Calculated properties

r2SCAN+U+rVV10 run on MnSbF8 (space group C2/m) finished: net magnetization = 0.00 μB/atom